DFT results

r2SCAN meta-GGA predicts that monoclinic TiCo2Ni6 (space group C2/m, No. 12) has a Ti-site Vzz of -0.47 ×10²¹ V/m², a Ti quadrupolar asymmetry parameter ηQ of 0.24, a Ti quadrupolar coupling magnitude of 2.80 MHz, a position of the highest-frequency peak in the titanium NQR spectrum of 0.596 MHz, a Co-site Vzz of -2.54 ×10²¹ V/m² and a Co quadrupolar asymmetry parameter ηQ of 0.57. r2SCAN meta-GGA gives Cu5ZnGa2 (space group I4/mmm) an unscreened intraband plasma energy of 8.11 eV, an unscreened plasma energy (minimum over polarisation directions) of 7.53 eV, a lowest plasmon excitation energy of 14.09 eV, a localized surface plasmon resonance quality factor −ε1/ε2 at 633 nm of 0.52, a solar absorptance of an opaque sample of 25 % and a T_vis of a 10 nm film of 23 %. HSE06 hybrid DFT predicts that monoclinic Ca3Y4Te8 (space group C2/m, No. 12) has a calculated band gap of 0.00 eV. r2SCAN meta-GGA predicts that L12 Pd3Au has a Pd 4d partial density of states at the Fermi level per eV per Pd atom of 1.23 and an Au 5d partial density of states at the Fermi level per eV per Au atom of 0.18.